Simulation summary

## Co4 Fe1, (0001)-cut slab, t_film ≈ 8 Å, surface ∥ parent {111}_cubic, outermost Co → Pt
LDA results
electronic density of states near the Fermi level (within about 0.2 eV): 1.054 states/eV per atom
spin polarization near the Fermi level: -17.81 %
highest spin moment of any atom: 2.375 μ_B

## Sc3PdO (Cmcm), (110) surface, 12.7 Å film
r2SCAN results
electronic density of states near the Fermi level (within about 0.2 eV): 0.793 states/eV per atom

## Sr2Ca2Mg (I4/mmm), (110) surface, 14.7 Å film
LDA results
electronic density of states near the Fermi level (within about 0.2 eV): 1.244 states/eV per atom

## Mo1 O2 Sc1 (R-3m, No. 166)
GAM results
electronic density of states near the Fermi level (within about 0.2 eV): 0.509 states/eV per atom
⟨v_F⟩: 4.501 10⁵ m/s

## (010) Cu2 In2 Sb1 surface (C2/m, No. 12), film 11.5 angstroms in thickness
r2SCAN results
electronic density of states near the Fermi level (within about 0.2 eV): 0.339 states/eV per atom

## TiAg2Al, (110) film, about 8 Å thick, with W for the outermost Ti
LDA results
remark: doubtful
electronic density of states near the Fermi level (within about 0.2 eV): 0.820 states/eV per atom

## (100) Ba1 Bi1 Y1 surface (I4/mmm, No. 139), film 7.3 angstroms in thickness
PBEsol results
electronic density of states near the Fermi level (within about 0.2 eV): 1.131 states/eV per atom

## (110) Au1 Cu4 surface (I4/m, No. 87), film 8.3 angstroms in thickness
r2SCAN results
remark: doubtful
electronic density of states near the Fermi level (within about 0.2 eV): 0.332 states/eV per atom

## (0001) Cr1 Cu3 Pd3 surface (P6_3/m, No. 176), film 11.0 angstroms in thickness
r2SCAN results
remark: not the ground state
electronic density of states near the Fermi level (within about 0.2 eV): 0.650 states/eV per atom
spin polarization near the Fermi level: 59.85 %
highest spin moment of any atom: 3.690 μ_B

## Mn2TiS4 (C2/m)
HSE03 results
electronic density of states near the Fermi level (within about 0.2 eV): 0.290 states/eV per atom
spin polarization near the Fermi level: 56.73 %
highest spin moment of any atom: 3.863 μ_B

## (110) Hf2 Mo1 Pt1 Si2 surface (Pmc2_1, No. 26), film 10.1 angstroms in thickness
rev-vdW-DF2 results
electronic density of states near the Fermi level (within about 0.2 eV): 0.682 states/eV per atom

## La2Ni3Si2, (001) film, about 12 Å thick (on the ordered crystal's own axes), with Pt for the outermost Ni
HSE06 results
electronic density of states near the Fermi level (within about 0.2 eV): 0.432 states/eV per atom